Within transition-state theory on HSE06-D3(BJ)//r2SCAN+rVV10, the reaction [C4H10O3Si]H* + HfCp(NMe2)3 → [C4H10O3Si]Hf(C5H5)(NMe2)2* + HNMe2 (HfCp(NMe2)3 = (cyclopentadienyl)tris(dimethylamido)hafnium) at a full inhibitor layer of butyltrihydroxysilane (bound by Si(nBu)(OH)3 + NH2* → SiC4H11O3* + NH3; 3.4 per nm²), less one molecule per cell, on amorphous Si3N4, surface groups: 4.3 NH2/nm² + 4.3 NH/nm² (10 Pa gas pressure, 1.16 nm² cell) (remark: not checked against measurements; its edge-sharing tetrahedra may be unusually reactive; one patch of a glass that a learned potential made; the reference layer relaxed to a lower form; the slab has a lower form; with estimated vibrations) is found to have a log10 of the net rate per site in s⁻¹, ignoring competing reactions (150 °C) of 4.1, a log10 of the net rate per site in s⁻¹, ignoring competing reactions (250 °C) of 4.1 and a log10 of the net rate per site in s⁻¹, ignoring competing reactions (350 °C) of 3.8.
The reaction [C6H4N3]* + Hf(NMe2)4 → NMe2* + [C6H4N3]Hf(NMe2)3 (Hf(NMe2)4 = tetrakis(dimethylamido)hafnium) at a full inhibitor layer of benzotriazole (bound by benzotriazole + OH* → C6H4N3* + H2O; 2.1 per nm²) on amorphous SiO2 with 4.1 OH per nm² (1.45 nm² cell, gas at 10 Pa) was studied in transition-state theory on ωB97M-V//r2SCAN+rVV10 (remark: not checked against measurements; an unconfirmed saddle; one patch of a glass that a learned potential made; the slab has a lower form; with estimated vibrations), where its log10 of the net rate per site in s⁻¹, ignoring competing reactions (150 °C) equals -0.7, its log10 of the net rate per site in s⁻¹, ignoring competing reactions (250 °C) equals -1.5 and its log10 of the net rate per site in s⁻¹, ignoring competing reactions (350 °C) equals -2.0.